Simulation summary

tetragonal MgLaPdSi2 (I-4m2, #119) was studied in PET-MAD-S 1.6 (machine-learned potential), where its heat of formation equals -0.79 eV per atom. monoclinic Mg2Cr2O7 (C2/m, #12) was studied in DFT (PBEsol), where its heat of formation equals -2.21 eV per atom. tetragonal Ca6Cu2N4SO (I4/mmm, #139) was studied in r²SCAN+rVV10 (remark: doubtful: it includes the strain energy of another functional's geometry), where its heat of formation equals -1.25 eV per atom. Within DFT (PBEsol), rhombohedral BaAuO2 (R-3m, #166) (remark: doubtful: two programs disagree under PBEsol) is found to have a heat of formation of -1.44 eV per atom.